With r²SCAN, we obtain for alpha-PbO2-type SiO2 a CBM effective mass of 0.41 m_e. Experiment gives SiO2 (amorphous) an electron mass of 0.5 m_e (film, tunnelling effective mass, thermally grown thin oxide, Fowler-Nordheim tunnelling).
Calculations on hexagonal Al2SSe (space group P-6m2, hexagonal) with PBE+D3(BJ) yield a CBM effective mass of 0.50 m_e.
With GGA-PBEsol, we obtain for SrZrO2 (space group R3m) (remark: doubtful: the gap is so narrow that the bands may be inverted) a CBM effective mass of 1.10 m_e.
Calculations on Zn3GaAlN4 (space group Cc) with GGA-PBEsol yield a CBM effective mass of 0.23 m_e.
With non-SCC DFTB+LJ (tight binding), we obtain for a sheet of r-BN (space group R3m) (1 layer) a CBM effective mass of 0.53 m_e.
Calculations on rhombohedral Hf2ZnMgO6 (space group R3, rhombohedral) with GGA-PBE yield a CBM effective mass of 0.45 m_e.
Calculations on an isolated sheet of 2H-WSSe (1-layer) with GGA-PBE (remark: doubtful) yield a CBM effective mass of 0.67 m_e.
With WC, we obtain for trigonal Zn3Cd2MgO6 (space group P31m, trigonal) a CBM effective mass of 0.12 m_e.